DFT results

SbN9 [R-3], at 0.5 GPa
functional: r2SCAN+D3(BJ)
atomic volume: 14 A^3/atom

Hf<sub>2</sub>IrSi<sub>2</sub> [C2/m]
functional: r2SCAN+rVV10
theoretical band gap: 0.0 eV

Ag<sub>9</sub>Cu [C2/m], ε = +2% along [001], all other strain components zero
functional: optB88-vdW
density of states N(E) averaged over approximately E<sub>F</sub> ± 0.2 eV: 0.242 states/eV per atom

Nb<sub>2</sub>HfO<sub>6</sub> [C2/c]
functional: r²SCAN
mean distance d<sub>avg</sub> of the 4 nearest atoms from the Hf site: 2.044 Å